* Cu at the Σ5 (310)[001] symmetric tilt grain boundary in fcc Rh, substituting for Rh 1.8 Å from the boundary plane, one solute atom per 0.91 nm²: r2SCAN (remark: this method missed its lab check) segregation energy relative to a substitutional site in bulk Rh (negative = favorable segregation) -0.17 eV